{"formula": "β-Ga2O3", "sg": "C2/m", "case": "Mg on Ga's site next to N on O's site, charge +3, spin 1/2, on the O site with 3 Ga at a mean 1.91 Å and the Ga site with 6 O at a mean 2.00 Å, about C1 symmetry, nucleus: Ga with 3 O at 1.78 to 1.81 Å and 1 N at 2.17 Å, 2.17 Å from the atom with the most spin", "xc": "DD-PBE0 on HSE06 geometries", "e²qQ/h for ⁶⁹Ga [MHz]": 72.1, "∫(ρ↑ − ρ↓) dV over the atom's Voronoi cell [electrons]": 0.001}
{"formula": "wurtzite GaN", "case": "Si–Fe defect pair (SiGa–FeGa), charge +1, spin 5/2, about C1 symmetry, nucleus: Ga with 4 N at 1.94 to 1.96 Å, 3.19 Å from the atom with the most spin", "xc": "r²SCAN on HSE06 geometries", "e²qQ/h for ⁶⁹Ga [MHz]": 4.88, "∫(ρ↑ − ρ↓) dV over the atom's Voronoi cell [electrons]": 0.010}